| Formula | Space group | Case | Method | Remark | Result |
|---|---|---|---|---|---|
| amorphous ternary oxide containing gallium and zinc in a mole ratio of 1 to 5 | - | H atom (of a hydroxyl; nearest O at 0.967 and 2.77 Å; its O has Zn at 1.95 Å (which has 4 O), Zn at 2.03 Å (4 O)) at interstitial H (charge -1; as a hydroxyl; nearest metals Zn at 2.5 Å, Zn at 2.5 Å, Zn at 3.3 Å, Zn at 3.4 Å and Zn at 3.6 Å) | DFT-r2SCAN | such values missed their lab check, which had only other elements; a learned potential made the glass; it may ionize in a larger cell; metals trap two of the electrons, and in HSE06 such forms are almost never as stable as charge +1 | ²H quadrupolar coupling constant (C_Q) 0.301 MHz; quadrupolar asymmetry parameter η<sub>Q</sub> 0.07 |
| 4H-SiC | P6<sub>3</sub>mc | H<sub>i</sub>-Al<sub>Si</sub> complex, Si_k site, net magnetic moment 1 μB when the charge is -1 and 0 μB when it is -2 | DFT-HSE06 | one charge is never the lowest (negative U); the pair isn't bound at some charges; such values missed their lab check | reorganization energy in charge state -1, from the optimized geometry of charge state -2 0.68 eV; HR factor, q = -1, starting at the q = -2 geometry 9.8; effective harmonic phonon energy of the q = -1 potential energy curve in the -1/-2 configuration coordinate diagram 64 meV; reorganization energy in charge state -2, from the optimized geometry of charge state -1 0.82 eV; HR factor, q = -2, starting at the q = -1 geometry 10; effective harmonic phonon energy of the q = -2 potential energy curve in the -1/-2 configuration coordinate diagram 76 meV |
| adsorbate-free GaSb(110) | - | reaction Zn(CH3)2(g) → ZnCH3* + CH3* (dissociative adsorption; ZnCH3 goes to the Sb atom and CH3 to the Ga atom) at two bonded surface atoms (bare Ga and bare Sb), 1.58 nm² slab cell | HSE06-D3(BJ)//r2SCAN+rVV10 | r2SCAN+rVV10 missed its lab check on barriers | activation energy from the adsorbed state 0.26 eV; E<sub>TS</sub> − E(separated reactants) -0.58 eV; activation energy for the back reaction 0.84 eV; ΔE‡_overall, largest rise from any state to a subsequent one 0.26 eV |
| amorphous Ga-Zn oxide (Ga:Zn = 1:2) | - | Ga atom (bonded to 4 O; 2.80 Å from the defect) at an O vacancy holding one H (charge -1; as H on metal; the missing O was bonded to 1 Ga and 2 Zn; nearest metals Zn at 1.3 Å, Zn at 2.0 Å, Ga at 2.7 Å, Ga at 3.2 Å and Ga at 3.4 Å) | DFT-r2SCAN | such values missed their lab check; a learned potential made the glass; metals trap two of the electrons, and in HSE06 such forms are almost never as stable as charge +1 | quadrupole interaction constant C_Q of the ⁷¹Ga nucleus 18.1 MHz; quadrupolar asymmetry parameter η<sub>Q</sub> 0.55 |